Simulation summary

Q: What does PBEsol give for the (10-11) surface of Fe3Ga2 (R-3m) (4.2 Å film)?
A: The density of states within about 0.2 eV of the Fermi energy is 1.098 states/eV per atom and the maximum local spin moment is 2.349 μ_B.

Task: estimate the PBEsol result for RuRh8 (I4/mmm).
Answer: density of states within about 0.2 eV of the Fermi energy 1.097 states/eV per atom, G_VRH 184.2 GPa, Hill-averaged Young's modulus 459.0 GPa, elastic constant C11 565.8 GPa, elastic constant C12 128.3 GPa and elastic constant C13 208.8 GPa

Q: What does v2-sregTM give for the ZrTiMo2C4(010) surface (C2/m) (4.6 Å film)?
A: The density of states within about 0.2 eV of the Fermi energy is 0.420 states/eV per atom.

Q: What does vdW-DF3-opt2 give for Sc2AgGa2 (P4/mbm)?
A: The density of states within about 0.2 eV of the Fermi energy is 0.674 states/eV per atom.

Q: What does r2SCAN give for a (10-10) surface slab of La2Ir (about 11 Å thick)?
A: The density of states within about 0.2 eV of the Fermi energy is 0.927 states/eV per atom.

Task: estimate the PBEsol result for the YHf4Co5(110) surface (P4/mmm) (8.9 Å film).
Answer: density of states within about 0.2 eV of the Fermi energy 0.671 states/eV per atom and maximum local spin moment 0.000 μ_B

Q: What does PBEsol give for the Ta3Al2(100) surface (P4/mbm) (17.3 Å film)?
A: The density of states within about 0.2 eV of the Fermi energy is 0.539 states/eV per atom.

Task: estimate the mBEEF result for NbW2S5Te (Cm).
Answer: density of states within about 0.2 eV of the Fermi energy 0.338 states/eV per atom

Q: What does HSE12s give for the (100) surface of Rh8Pt (I4/mmm) (8.1 Å film)?
A: The density of states within about 0.2 eV of the Fermi energy is 0.841 states/eV per atom.

Task: estimate the HSE06 result for the (11-20) surface of IrRhNi2Al4 (R-3m) (4.2 Å film).
Answer: density of states within about 0.2 eV of the Fermi energy 0.475 states/eV per atom

Q: What does PBEsol give for a (11-20) surface slab of Pt2ZnGe2 (about 9 Å thick (on the ordered crystal's own axes), with Pd for the outermost Pt)?
A: The density of states within about 0.2 eV of the Fermi energy is 0.344 states/eV per atom.

Q: What does WC give for RuCo4Ni (Amm2)?
A: The density of states within about 0.2 eV of the Fermi energy is 1.187 states/eV per atom, the spin polarization around the Fermi energy is -20.31 % and the maximum local spin moment is 1.717 μ_B.

Task: estimate the HSEsol result for the TiMoGe4(110) surface (F222) (6.4 Å film) (remark: doubtful).
Answer: density of states within about 0.2 eV of the Fermi energy 0.340 states/eV per atom

Q: What does r2SCAN+D3(BJ)-ATM give for the YPd2Zn4(100) surface (P42/mnm) (11.0 Å film)?
A: The density of states within about 0.2 eV of the Fermi energy is 0.444 states/eV per atom.

Task: estimate the HSE06 result for the NbIr8(110) surface (I4/mmm) (5.8 Å film).
Answer: density of states within about 0.2 eV of the Fermi energy 0.837 states/eV per atom

Q: What does HISS give for the NbPt2(110) surface (Immm) (9.1 Å film)?
A: The density of states within about 0.2 eV of the Fermi energy is 0.423 states/eV per atom.

Q: What does HSE06 give for a (001) film of WNiSi (about 10 Å thick (on the ordered crystal's own axes), with Ti for the outermost W)?
A: The density of states within about 0.2 eV of the Fermi energy is 0.542 states/eV per atom.

Task: estimate the LDA result for a 2D form of MnS2 (P-3m1) (2 layers).
Answer: density of states within about 0.2 eV of the Fermi energy 0.585 states/eV per atom, spin polarization around the Fermi energy -24.05 %, maximum local spin moment 2.284 μ_B, MAE per atom (> 0 for easy axis) -0.077 meV atom⁻¹, E_MCA/A of the film (> 0 for easy axis) -0.859 mJ/m² and orbital moment m_orb of the most strongly magnetic element -0.005 μ_B

Q: What does r2SCAN+D3(BJ)-ATM give for the ZrNbSn(100) surface (I4/mmm) (8.0 Å film)?
A: The density of states within about 0.2 eV of the Fermi energy is 1.163 states/eV per atom.

Q: What does PBEsol give for the CoFe2Se4(010) surface (C2/m) (3.5 Å film) (remark: doubtful)?
A: The density of states within about 0.2 eV of the Fermi energy is 0.598 states/eV per atom, the spin polarization around the Fermi energy is 20.27 % and the maximum local spin moment is 1.684 μ_B.

Task: estimate the HISS result for the ScTa4Fe5(110) surface (P4/mmm) (8.6 Å film).
Answer: density of states within about 0.2 eV of the Fermi energy 0.376 states/eV per atom, spin polarization around the Fermi energy 27.34 % and maximum local spin moment 2.573 μ_B

Task: estimate the HSE06 result for the Ag2Al(100) surface (C2/c) (10.6 Å film).
Answer: density of states within about 0.2 eV of the Fermi energy 0.181 states/eV per atom

Q: What does r2SCAN give for the TaWGe2Si2(110) surface (P4/mmm) (6.9 Å film)?
A: The density of states within about 0.2 eV of the Fermi energy is 0.719 states/eV per atom.

Q: What does PBEsol give for the (11-20) surface of BaRhAg2In4 (R-3m) (4.6 Å film)?
A: The density of states within about 0.2 eV of the Fermi energy is 0.730 states/eV per atom.

Task: estimate the HSE12s result for the (110) surface of C49 TiSi2 (Cmcm) (13.6 Å film).
Answer: density of states within about 0.2 eV of the Fermi energy 0.231 states/eV per atom

Q: What does mBEEF give for CoPt3 (R-3m)?
A: The density of states within about 0.2 eV of the Fermi energy is 1.067 states/eV per atom, the mean magnitude of the group velocity on the Fermi surface is 4.229 10⁵ m/s, the spin polarization around the Fermi energy is -14.53 % and the maximum local spin moment is 2.112 μ_B.
When CoPt3 (Cu3Au type, Pm-3m) is measured, the ordered moment is 1.64 μB (for Co, atomically ordered).

Task: estimate the HISS result for BaIn4Sb2 (C2/m).
Answer: density of states within about 0.2 eV of the Fermi energy 0.229 states/eV per atom

Q: What does HSE06 give for the SrMgZn(11-20) surface (P-6m2) (12.0 Å film) (remark: doubtful)?
A: The density of states within about 0.2 eV of the Fermi energy is 0.567 states/eV per atom.

Q: What does HSE12s give for the Y6N5F(010) surface (C2/m) (5.2 Å film)?
A: The density of states within about 0.2 eV of the Fermi energy is 0.529 states/eV per atom.

Q: What does HSEsol give for the Sr2NiCu(10-10) surface (P63/mmc) (7.2 Å film) (remark: doubtful)?
A: The density of states within about 0.2 eV of the Fermi energy is 0.715 states/eV per atom.

Q: What does HSE06 give for the Mg3RhCu2In3(10-10) surface (P-62m) (13.1 Å film) (remark: doubtful)?
A: The density of states within about 0.2 eV of the Fermi energy is 0.389 states/eV per atom.

Q: What does PBEsol give for the Rh2Co(10-10) surface (P-3m1) (6.8 Å film)?
A: The density of states within about 0.2 eV of the Fermi energy is 1.642 states/eV per atom, the spin polarization around the Fermi energy is -13.47 % and the maximum local spin moment is 1.941 μ_B.